{"compound": "SiO2/4H-SiC(11-20) interface with one nearby C atom replaced by Si", "system": "in 4H-SiC, d = 3.7 Å from interface 2, site CN = 4 (Si)", "method": "HISS", "remark": "one site in one model; a metastable level in HSE06; includes a wider rearrangement of the stack; not converged with the cell's size; its depth differs with its charge; the same calculation in HSE06 missed its lab check", "transition level above valence band of 4H-SiC (+2/+1) [eV]": 2.46}